First-principles data

formula, system, method, partial charge on Ta from IAO population analysis [e], intrinsic atomic orbital charge on the acetohydroxamate ligand [e], mean IAO charge of the hydroxo ligands [e], IAO partial charge on the oxo oxygen [e], maximum hydrogen IAO charge [e]
aqueous [TaO(C2H4NO2)(OH)3]⁻, "distorted octahedral, singlet, ligand bound by 1 O on N and 1 carbonyl O, protonated at amide N; ligand, in any protonation state: acetohydroxamate", ωB97M-V/SMD//B3LYP-D4 with no outer waters, 1.86, -0.45, -0.51, -0.87, 0.391